[PBE] MAX-phase Ta2GaC, under uniaxial strain of -1% in the [0001] direction: density of states within about 0.2 eV of the Fermi level = 0.401 states/eV per atom, energy relative to the unstrained cell = 1.021 meV/atom, uniaxial stress, positive in tension = -1.959 GPa
[LDA] RuFeTe4 (space group P2/m), -1% uniaxial strain along [010]: lowest optical phonon at the zone centre (negative if imaginary) = 108.0 cm⁻¹
[PBE0] YLuO3 (space group R3c, No. 161), under uniaxial strain of +1.5% in the [11-20] direction: computed band gap = 6.7 eV
[PBE+D3] rutile SnO2 (space group P42/mnm, No. 136), under biaxial strain of +3% in the (001) plane, other dimensions fixed: lowest optical phonon at the zone centre (negative if imaginary) = 112.2 cm⁻¹
[PBE] CuSbSe2 (space group R3m): lattice constant a = 4.160 Å, lattice constant c = 21.46 Å, density = 5.316 g/cm³, mean distance to the nearest neighbour = 2.532 Å
[rev-vdW-DF2] HfMoSeTe3 (space group P3m1), +2% biaxial strain in the (0001) plane: density of states within about 0.2 eV of the Fermi level = 0.242 states/eV per atom, energy relative to the unstrained cell = 6.987 meV/atom, mean in-plane stress, positive in tension = 2.356 GPa
[GW (G₀W₀@PBE)] InGaAl2N4 (space group I-4, No. 82), at p = 5 GPa: computed smallest direct gap = 3.481 eV
[PBE+D3(BJ)] NbW3S6Se2 (space group P3m1, No. 156): density of states within about 0.4 eV of the Fermi level = 0.198 states/eV per atom
[PET-OMat-S (machine-learned potential)] AuPdSn2 (space group P3m1, No. 156): bulk modulus = 79 GPa
[HSEsol] cubic SrRuO3: computed band gap = 0.0 eV [lab value: SrRuO3 (phase not stated): band gap 0 eV (metallic, no gap)]
[SevenNet-0+D3(BJ) (machine-learned potential)] Mg3Cd2ZnSe6 (space group P1, No. 1), ordered P1 structure with 60% unlike-atom pairs: shear modulus (Hill average) = 15.03 GPa, Young's modulus (Hill average) = 41.00 GPa, highest zone-centre vibration of the computed cell = 287.4 cm⁻¹, energy relative to the Cm order with 40% unlike pairs = -4.333 meV/atom, Poisson's ratio (Hill average) = 0.364, longitudinal speed of sound in a polycrystal = 3.996 km/s
[rev-vdW-DF2] hexagonal GeSb4Te7 (space group P-3m1), +2% biaxial strain in the (0001) plane, other dimensions held (remark: doubtful: the gap is so narrow that the bands may be crossed or inverted): computed smallest direct gap = 0.117 eV
[LDA] L10 AuCu, under biaxial strain of +1% in the (001) plane, other dimensions fixed: density of states within about 0.2 eV of the Fermi level = 0.285 states/eV per atom, mean in-plane stress, positive in tension = 3.966 GPa
[PBEsol] PbCaTi2O6 (space group P4/mmm, No. 123), at p = 4.5 GPa: computed smallest direct gap = 2.141 eV
[r²SCAN] BaPd2Ge2 (space group I4/mmm, No. 139), at p = 8 GPa: lattice constant a = 4.384 Å, density = 8.306 g/cm³, mean distance to the nearest neighbour = 2.677 Å, mean distance from the Ba site to its 16 nearest neighbours = 3.387 Å
[PBE] rhombohedral BiAlO3 (space group R3c), +5.4% shear strain between [0001] and [1-100]: electron effective mass = 0.39 m_e